Calculated properties

Sr2Pt4Sn3As (P-4m2) by r²SCAN => unscreened Drude ħω_p 4.35 eV, smallest principal value of unscreened ħω_p 2.14 eV, energy of the lowest-lying plasmon 11.95 eV, Q_LSP (−ε′/ε″) at 633 nm 0.60, absorptance averaged over the solar spectrum in the opaque limit 36 %, luminous transmittance of a 10 nm thick film 39 %